Simulation summary

an O vacancy with added F near the interface of amorphous HfO2 on amorphous InGaZn4O7, 2.7 Å into the amorphous InGaZn4O7 from interface 1 by r2SCAN (remark: one site in one model; includes a wider rearrangement of the stack; a lower structure may be missing; not checked against measurements) => E_b(F) referenced to F interstitial 6.1 Å inside a-InGaZn4O7, bound > 0, E_F = E_V of a-InGaZn4O7 1.08 eV, E_b(F) referenced to F interstitial 6.1 Å inside a-InGaZn4O7, bound > 0, E_F = midgap of a-InGaZn4O7 1.08 eV, binding energy of F relative to interstitial F at 6.1 Å into the amorphous InGaZn4O7, positive for bound, E_F at the a-InGaZn4O7 CBM 1.08 eV